Calculations on the C-C pair (C$_\text{N}$–C$_\text{N}$) in AlN (charge +3, spin 1/2, about Cs symmetry, nucleus: Al with 3 N at 1.81 to 2.19 Å, 2 C at 1.93 to 2.24 Å and 2 Al at 2.61 Å, 2.24 Å from the atom with the most spin) with r²SCAN on HSE06 geometries (remark: the isotropic part lacks core polarization) yield an isotropic ²⁷Al HFCC of 151 MHz and a b(²⁷Al) = (A$_{∥}$ − A$_{iso}$)/2 of 14.9 MHz. Calculations on the F-N pair (F$_\text{O}$–N$_\text{O}$) in theta-Al$_{2}$O$_{3}$ (charge +1, spin 1/2, on the O site with 3 Al at a mean 1.83 Å and the O site with 3 Al at a mean 1.79 Å, about C1 symmetry, nucleus: Al with 4 O at 1.86 to 1.99 Å and 1 N at 1.88 Å, 1.88 Å from the atom with the most spin) with r²SCAN on HSE06 geometries (remark: the isotropic part lacks core polarization) yield an isotropic ²⁷Al HFCC of -35.1 MHz and a b(²⁷Al) = (A$_{∥}$ − A$_{iso}$)/2 of -0.55 MHz.